First-principles data

## reaction Ru(CH2CHCH2)2(cod)* → Ru(CH2CHCH2)(cod)* + CH2CHCH2* on Ru(0001) precovered with 10.1 H per nm², 1.59 nm² cell, cod: 1,5-cyclooctadiene
harmonic transition-state theory on RPBE//rev-vdW-DF2 results
remark: the search may have missed a lower arrangement of the layer; any barrier to entering the layer is left out; may be too fast, as any rise to the separated fragments isn't counted
log10(reaction probability per collision from the gas) at 300 °C, site blocking by the layer ignored: -13.9

## reaction Mo(PhEt)2* → Mo(PhEt)* + PhEt* on Mo(321) precovered with 7.8 H per nm², 1.67 nm² cell, PhEt: ethylbenzene
harmonic transition-state theory on optB88-vdW//rev-vdW-DF2 results
remark: the same calculation in rev-vdW-DF2 missed its lab check on clean surfaces' barriers; any barrier to entering the layer is left out; DFT didn't follow the whole path; may be too fast, as any rise to the separated fragments isn't counted
log10(reaction probability per collision from the gas) at 300 °C, site blocking by the layer ignored: 0.0

## dissociation of adsorbed (CH3)3CNH2 into adsorbed CH3C(CH2)(CH3)NH2 and H on PF3-precovered Rh(111) (3.0 PF3 per nm²), 1.01 nm² cell
harmonic transition-state theory on optB88-vdW//rev-vdW-DF2 results
remark: the same calculation in rev-vdW-DF2 missed its lab check on clean surfaces' barriers; any barrier to entering the layer is left out; may be too fast, as any rise to the separated fragments isn't counted
log10(reaction probability per collision from the gas) at 300 °C, site blocking by the layer ignored: 0.0

## formation of CH3O* and H* from CH3OH* on the Ir(211) slab with Cp preadsorbed at a surface density of 1.6 nm⁻², 1.82 nm² cell
harmonic transition-state theory on optB88-vdW//rev-vdW-DF2 results
remark: the same calculation in rev-vdW-DF2 missed its lab check on clean surfaces' barriers; any barrier to entering the layer is left out
log10(reaction probability per collision from the gas) at 300 °C, site blocking by the layer ignored: -0.2